Computed values

Ca4Cd4Si3Ge (space group No. 107) was studied in r2SCAN+D3(BJ)-ATM, where its energy of mixing ΔE_mix (reference states: CaCdGe and CaCdSi, both in space group P4/nmm) equals 0.058 meV atom⁻¹.